BEEF-vdW run on Au₄Nb (R3̄m, rhombohedral), (101̄1)-oriented surface, 10.0 Å slab finished: work function = 5.01 eV